First-principles data

CH3CH2I(ads) → C2H5(ads) + I(ads) on Rh(111) at a CH2CHCH2 precoverage of 3.0 nm⁻², periodic surface cell of 1.01 square nanometres; harmonic transition-state theory on optB88-vdW//rev-vdW-DF2 (remark: the same calculation in rev-vdW-DF2 missed its lab check on clean surfaces' barriers); log10 of the forward rate constant in s⁻¹ at 200 °C: 7.4; log10 of the forward rate constant in s⁻¹ at 300 °C: 8.2; log10 of the forward rate constant in s⁻¹ at 400 °C: 8.8; lg(k_rev/s⁻¹) at 300 °C, site-normalised, unit coverages: -3.3